(benzene)(1,3-cyclohexadiene)ruthenium adsorbed on Cu2O(100) slab with 5.6 bridge-bonded OH per nm² (native Cu oxide model) (1.43 nm² cell) was studied in transition-state theory on r2SCAN+rVV10 (remark: not checked against measurements), where its Arrhenius parameter E_a of molecular desorption at 250 °C equals 0.89 eV, its log10 of the desorption prefactor of the molecularly adsorbed species in s⁻¹ at 250 °C equals 17.5, its log10 of the rate coefficient for molecular desorption in s⁻¹ at 150 °C equals 6.9, its log10 of the rate coefficient for molecular desorption in s⁻¹ at 250 °C equals 9.0, its log10 of the rate coefficient for molecular desorption in s⁻¹ at 350 °C equals 10.3 and its log10 of the rate coefficient for molecular desorption in s⁻¹ at 450 °C equals 11.3. Within detailed balance with unit sticking on optB88-vdW//rev-vdW-DF2, CF2O_ads on ruthenium (0001) (remark: the same calculation in rev-vdW-DF2 missed its lab check on binding energies; some starts fell apart, so it may be short-lived) is found to have a log10 of the thermal desorption rate constant k_des in s⁻¹ at 200 °C of 7.7, a log10 of the thermal desorption rate constant k_des in s⁻¹ at 300 °C of 9.3 and a log10 of the thermal desorption rate constant k_des in s⁻¹ at 400 °C of 10.4. Within r2SCAN+rVV10, the reaction O-H* + HfCp(OMe)3 → O-Hf(C5H5)(OMe)2* + MeOH (HfCp(OMe)3 = (cyclopentadienyl)trimethoxohafnium) on methyl-functionalized amorphous SiO2 (model of SiOCH) with 2.8 Si-CH3/nm² and 1.4 OH/nm² (1.45 nm² cell) (remark: one patch of a glass that a learned potential made; the slab may have a lower form) is found to have a Bader charge on the reacting H atom in the transition state of 0.64 e and a Bader charge on the reacting Hf atom in the transition state of 2.54 e. Within RPBE on rescaled rev-vdW-DF2 geometries, N in place of one Ni atom 4.0 Å below the Ni/Si-terminated NiSi(111) surface (axes b < a < c, N relaxes off the site) (remark: the same calculation in rev-vdW-DF2 missed its lab check on pure metals) is found to have an E_f(N_Ni) vs. NH3(g) − 3/2 H2(g) and FM solid Ni of 2.84 eV.